Calculated properties

compound  system  method  remark  Fermi contact coupling of 14N at the atom carrying the most spin, charge state 0 [MHz]
N_i point defect near the interface of a-SiO₂ on a-InGaZnO₄  1.8 Å into the amorphous InGaZnO4 from interface 2, bonded to 1 Ga + 2 O at charge +3, bonded to 1 In + 1 O + 1 Si + 1 Zn at charge -1  HSE06  one site in one model; this method missed its lab check  36.8
N replacing O near the interface of SiO₂ on the polar GaN surfaces  2.0 Å into amorphous SiO₂ from interface 2 (N face, (0001̄), of GaN against SiO₂), site bonded to 1 Ga + 1 Si  HSE06  one site in one model; this method missed its lab check  26.3